DFT results

## IrNi2 (space group I4/mmm, no. 139), platinum incorporated on the iridium sublattice (Pt_{Ir}), doped with 5.88% platinum
GGA-PBEsol results
DOS within ~0.4 eV of EF: 1.704 states/eV per atom

## Sc3NiC4 (space group Immm, no. 71), (100) surface, 5.1 Å thick film
HSE results
DOS within ~0.2 eV of EF: 0.377 states/eV per atom

## AlB3P2As2 (space group P3m1, no. 156)
GGA-PBEsol results
DOS within ~0.2 eV of EF: 0.210 states/eV per atom
arithmetic mean of the Voigt and Reuss shear moduli: 66.68 GPa
modulus of elasticity (Hill average): 167.4 GPa
elastic stiffness c11: 185.8 GPa
elastic stiffness c12: 47.80 GPa
elastic stiffness c13: 75.95 GPa

## Cs2PoCl2Br4 (space group I4/mmm, no. 139), (101) surface, 6.3 Å thick film
SCAN+rVV10 results
computed minimum direct band gap: 3.333 eV